Al2 As2 Ga1 P1 (space group I-4m2, No. 119), +3.6% biaxial strain parallel to (001), zero out-of-plane strain by DD-RSH-CAM => calculated minimum direct energy gap 1.732 eV
ZrSn2O6 (space group P-31m), on the lattice of ZrGe2O6 by OFR2 => calculated minimum direct energy gap 5.086 eV
Br2 H1 Lu1 (space group P6_3/mmc, No. 194) by r2SCANh => calculated minimum direct energy gap 4.782 eV
Ag1 F6 Na1 (space group R-3, No. 148), uniaxial strain ε = -1% along [1-100] by r2SCAN+rVV10 => calculated minimum direct energy gap 1.981 eV